DFT results

- InBP2(11-20) slab (space group R3m, No. 160), 5.5 Å film: vdW-DF-cx surface energy 0.40 J m-2
- antifluorite Li2Te(311) slab, 11.8 Å film: r2SCAN+D3(BJ) ionization potential 4.83 eV
- CdMg2O3(010) slab (space group Immm, No. 71), 6.7 Å film: DFT-PBEsol CBM depth below vacuum 3.20 eV
- Ga3PAsSb (space group P3m1, No. 156): DFT-PBE lattice parameter a 4.124 Å, lattice constant c 10.10 Å